First-principles data

| Formula | Symmetry | System | Theory | Largest atomic spin magnetic moment [μB] |
|---|---|---|---|---|
| CuS2C2O6F6 | #2 | sheet, 2-layer stack | LDA | 0.000 |